Calculated properties

Crystal & Space group & Case & Functional & Ionization energy [eV] \\
\hline
ordered HfS$_{0.5}$Se$_{1.5}$ & - & nanosheet & rev-vdW-DF2 & 5.96 \\
monoclinic ordered In$_{0.2}$Al$_{0.8}$As$_{0.6}$Sb$_{0.4}$ & C2 & (100)-oriented surface, 14.1 Å slab & HSE06 & 5.33 \\